DFT results

Compound & Symmetry & Theory & Remark & Result \\
\hline
SnPtMo2S8 & P-6m2 & r²SCAN+D3(BJ) & - & formation energy -0.49 eV per atom \\
Al$_2$AsGa$_2$N$_5$ & R3m & TM & - & volume 11.7 Å³ per atom \\
Al$_5$As$_2$Sb$_3$ & Cm & MACE-MPA-0 (machine-learned potential) & without LO-TO splitting & highest zone-center phonon 312 cm⁻¹ \\
VRuP & F-43m & DFT-r2SCAN & - & formation energy -0.63 eV per atom \\